Calculated properties

DFT (LDA) run on Mg5AgZn2 (Fmmm) finished: DOS within ~0.4 eV of E_F = 0.330 states/eV per atom